AK13 gives Rb4HgSb2 (R-3m) a computed smallest direct gap of 2.767 eV.
B3LYP+SOC predicts that ZnPbSeTe (R3m) (lattice fixed to that of HgZnSeTe) has a computed band gap of 1.44 eV.
PET-OMat-S+D3(BJ) (machine-learned potential) gives AlGaSrTe<sub>4</sub> (P4/nbm) an energy of formation of -0.77 eV/atom.
vdW-DF-cx gives AgRh<sub>2</sub>Zr (P4/mmm) a density of states within about 0.2 eV of the Fermi level of 0.904 states/eV per atom and a mean Fermi velocity of 2.948 10⁵ m/s.